1. bare Ru(0001), bis(hexafluoroacetylacetonato)copper adsorbed on a full inhibitor layer of (dimethylamino)trimethylsilane (bound by SiMe3(NMe2) → SiC5H14N* + ½ H2; 1.9 per nm²), less one molecule per cell,, 1.57 nm² cell: r²SCAN+rVV10 nearest-neighbour distance from the molecule's C to surface Ru 2.14 Å, height of the precursor Cu atom above the topmost heavy atom of the undisturbed layer -1.6 Å, Bader charge of the adsorbate -1.51 e